Relaxed structures from a DFT study of CH2 adsorbed on Si-terminated tetragonal MoSi2(112) precovered with 6.5 CH3 per nm²

They can include metastable forms and reference structures, such as a clean host or a free molecule. Learned potentials proposed many of the starting structures, and made any amorphous part.

A slab (C8H24Mo24Si60), relaxed in rev-vdW-DF2 with the first 48 atoms held:
116
Lattice="12.8556 0 0 -3.222 9.6417 0 0 0 25" pbc="T T F"
Si 3.178 3.18 6
Si 9.606 3.18 6
Si -0.039 6.394 6
Si 6.389 6.394 6
Si 3.172 9.608 6
Si 9.6 9.608 6
Si 5.609 2.397 6.673
Si 12.036 2.397 6.673
Si 2.392 5.611 6.673
Si 8.82 5.611 6.673
Si -0.825 8.825 6.673
Si 5.603 8.825 6.673
Mo 1.581 1.583 7.321
Mo 8.009 1.583 7.321
Mo 4.793 4.797 7.321
Mo 11.22 4.797 7.321
Mo 1.576 8.011 7.321
Mo 8.004 8.011 7.321
Si 3.982 0.769 7.968
Si 10.41 0.769 7.968
Si 0.765 3.983 7.968
Si 7.193 3.983 7.968
Si 3.977 7.197 7.968
Si 10.404 7.197 7.968
Si 3.196 3.199 8.641
Si 9.624 3.199 8.641
Si -0.02 6.413 8.641
Si 6.407 6.413 8.641
Si 3.191 9.627 8.641
Si 9.619 9.627 8.641
Mo 5.597 2.385 9.289
Mo 12.024 2.385 9.289
Mo 2.38 5.599 9.289
Mo 8.808 5.599 9.289
Mo -0.836 8.813 9.289
Mo 5.591 8.813 9.289
Si 1.57 1.571 9.937
Si 7.997 1.571 9.937
Si 4.781 4.785 9.937
Si 11.209 4.785 9.937
Si 1.564 7.999 9.937
Si 7.992 7.999 9.937
Si 4 0.787 10.609
Si 10.428 0.787 10.609
Si 0.784 4.001 10.609
Si 7.212 4.001 10.609
Si 3.995 7.215 10.609
Si 10.423 7.215 10.609
Mo 9.6 9.624 11.212
Mo 3.197 3.188 11.251
Mo 9.641 3.183 11.282
Mo -0.027 6.418 11.253
Mo 6.414 6.427 11.256
Mo 3.201 9.632 11.253
Si 5.616 2.4 11.87
Si 12.017 2.389 11.95
Si 2.399 5.612 11.865
Si 8.83 5.627 11.883
Si -0.862 8.838 11.898
Si 5.614 8.828 11.893
Si 1.649 1.55 12.631
Si 8.001 1.569 12.712
Si 1.569 8.004 12.749
Si 8.047 8.07 12.652
Si 4.782 4.793 12.779
Si 11.235 4.793 12.797
Mo 4.027 0.786 13.127
Mo 0.835 4.012 13.099
Mo 7.199 4.011 13.091
Mo 3.993 7.21 13.108
Mo 10.427 7.239 13.143
Mo 10.444 0.757 13.243
Si 3.204 3.152 13.832
Si 9.482 3.311 13.825
Si -0.016 6.353 13.833
Si 6.423 6.383 13.819
Si 3.179 9.586 13.829
Si -0.018 1.939 14.406
Si 5.681 2.42 14.486
Si 2.489 5.621 14.483
Si 8.818 5.668 14.53
Si 5.608 8.709 14.507
Si -0.682 8.759 14.493
Si 9.374 9.2 14.469
H 10.281 1.155 15.272
C 9.893 2.225 15.341
H 8.925 2.114 15.856
H 10.605 2.744 15.995
C 0.214 2.436 16.253
H 8.139 8.037 16.251
C 8.875 8.85 16.287
H 1.304 2.4 16.423
C 5.658 2.427 16.396
H -0.107 3.478 16.406
C 8.883 5.367 16.426
C 2.551 5.638 16.389
C 5.423 8.706 16.419
C -0.48 8.778 16.396
H 0.601 8.737 16.609
H 8.269 4.494 16.693
H 9.928 5.171 16.719
H 3.589 5.462 16.716
H 2.25 6.636 16.748
H 4.363 8.543 16.666
H 2.353 0.075 16.822
H 11.613 0.063 16.779
H 4.896 1.741 16.794
H 6.643 2.125 16.788
H 5.448 3.448 16.754
H 1.896 4.882 16.845
H -0.973 7.925 16.884
H 6.004 7.876 16.85
H 9.723 8.521 16.904
H 5.757 9.639 16.895
H -0.274 1.787 16.992
H 8.533 6.229 17.009
